Calculated properties

At the r2SCAN+D3(BJ) level, HfZrBr8 in P2 shows a formation energy of -1.82 eV per atom.
According to DFT (PBE), Os2CrFeSb6As2 in Cm (remark: doubtful) has a formation energy of 0.07 eV per atom.
At the r2SCAN+D3(BJ) level, monoclinic Sn2GeSe6 in C2/m shows a formation energy of -0.34 eV per atom.
At the DFT (PBE) level, triclinic ZnInAl3 in P-1 (remark: doubtful: it includes the strain energy of another functional's geometry) shows a formation energy of 0.13 eV per atom.
At the DFT-LDA level, monoclinic ordered ZnSi0.5Ge0.5N2 in P21 (remark: doubtful: it includes the strain energy of another functional's geometry) shows a formation energy of -0.89 eV per atom.
According to DFT (PBE), PdNiSi2 in P21/m has a formation energy of -0.50 eV per atom.
At the DFT-LDA level, MnP-type PdSi in Pnma (remark: doubtful: it includes the strain energy of another functional's geometry) shows a formation energy of -0.60 eV per atom. When PdSi (Pnma) is measured, the formation enthalpy is -54 kJ/mol.
According to r2SCAN meta-GGA, monoclinic HfTaSi4 in C2/m has a formation energy of -0.39 eV per atom.